Simulation summary

SiNH6F (R3m), P = 1 GPa
functional: B3PW91
strong-absorption onset (α = 10 μm⁻¹): 8.543 eV
reflectance at 589 nm: 4.361 %
refractive index at a wavelength of 589 nm: 1.528
imaginary part of the refractive index at 589 nm: 0.000
refractive index at a wavelength of 193 nm: 1.686
imaginary part of the refractive index at 193 nm: 0.000

Zn2LuSbO6 (C2/m)
functional: PBEsol
strong-absorption onset (α = 10 μm⁻¹): 3.805 eV
reflectance at 589 nm: 15.86 %
refractive index at a wavelength of 589 nm: 2.320
imaginary part of the refractive index at 589 nm: 0.079
refractive index at a wavelength of 193 nm: 2.509
imaginary part of the refractive index at 193 nm: 0.765

Cs3InF6 (I4/mmm)
functional: r²SCAN
strong-absorption onset (α = 10 μm⁻¹): 7.074 eV
reflectance at 589 nm: 4.055 %
refractive index at a wavelength of 589 nm: 1.504
imaginary part of the refractive index at 589 nm: 0.000
imaginary part of the refractive index at 193 nm: 0.057

In2Ga2Al3P7 (R3m)
functional: TASK
strong-absorption onset (α = 10 μm⁻¹): 3.440 eV
reflectance at 589 nm: 23.81 %
refractive index at a wavelength of 589 nm: 2.906
imaginary part of the refractive index at 589 nm: 0.002
refractive index at a wavelength of 193 nm: 2.234
imaginary part of the refractive index at 193 nm: 2.740

C6H12N2Te4 (P-1)
functional: r²SCAN+D3(BJ)
strong-absorption onset (α = 10 μm⁻¹): 1.783 eV
reflectance at 589 nm: 27.83 %
refractive index at a wavelength of 589 nm: 3.019
imaginary part of the refractive index at 589 nm: 0.762
refractive index at a wavelength of 193 nm: 1.728
imaginary part of the refractive index at 193 nm: 1.392

TeSe3O8 (Pm), uniaxial strain ε = -1% along [010]
functional: r²SCAN+D3(BJ)
strong-absorption onset (α = 10 μm⁻¹): 4.346 eV
reflectance at 589 nm: 14.23 %
refractive index at a wavelength of 589 nm: 2.212
imaginary part of the refractive index at 589 nm: 0.000
refractive index at a wavelength of 193 nm: 2.259
imaginary part of the refractive index at 193 nm: 1.464

strontium oxide (SrO) (P63/mmc), (11-20)-plane biaxial strain: +2%
functional: TASK
strong-absorption onset (α = 10 μm⁻¹): 5.539 eV
reflectance at 589 nm: 7.873 %
refractive index at a wavelength of 589 nm: 1.780
imaginary part of the refractive index at 589 nm: 0.000
refractive index at a wavelength of 193 nm: 2.173
imaginary part of the refractive index at 193 nm: 0.240
experiment: unstrained SrO (Fm-3m): refractive index = 1.87 (average index)

CdSiP2 (P-4m2)
functional: r²SCAN
strong-absorption onset (α = 10 μm⁻¹): 2.550 eV
reflectance at 589 nm: 30.29 %
refractive index at a wavelength of 589 nm: 3.438
imaginary part of the refractive index at 589 nm: 0.177
refractive index at a wavelength of 193 nm: 1.636
imaginary part of the refractive index at 193 nm: 2.800
experiment: CdSiP2 (I-42d): refractive index = 3.414 (at 632.8 nm, in the basal plane, 300 K)

double perovskite strontium aluminum tantalate (Fm-3m)
functional: TPSSh
strong-absorption onset (α = 10 μm⁻¹): 5.306 eV
reflectance at 589 nm: 11.91 %
refractive index at a wavelength of 589 nm: 2.054
imaginary part of the refractive index at 589 nm: 0.000
refractive index at a wavelength of 193 nm: 1.838
imaginary part of the refractive index at 193 nm: 1.400

WTeO6 (R-3)
functional: HSE06
strong-absorption onset (α = 10 μm⁻¹): 4.130 eV
reflectance at 589 nm: 15.80 %
refractive index at a wavelength of 589 nm: 2.320
imaginary part of the refractive index at 589 nm: 0.000
refractive index at a wavelength of 193 nm: 1.618
imaginary part of the refractive index at 193 nm: 1.166

H6FeO3F3 (R3m)
functional: r²SCAN
remark: not the ground state
strong-absorption onset (α = 10 μm⁻¹): 3.124 eV
reflectance at 589 nm: 5.245 %
refractive index at a wavelength of 589 nm: 1.594
imaginary part of the refractive index at 589 nm: 0.000
refractive index at a wavelength of 193 nm: 1.603
imaginary part of the refractive index at 193 nm: 0.262

magnesium orthosilicate (Mg2SiO4) (P-3m1), [1-100] axis strained by -2.25%, remaining dimensions unchanged
functional: PBEsol
strong-absorption onset (α = 10 μm⁻¹): 6.045 eV
reflectance at 589 nm: 7.291 %
refractive index at a wavelength of 589 nm: 1.740
imaginary part of the refractive index at 589 nm: 0.000
refractive index at a wavelength of 193 nm: 2.005
imaginary part of the refractive index at 193 nm: 0.183
experiment: unstrained Mg2SiO4 (olivine): refractive index = 1.651 (at 589 nm, mean index)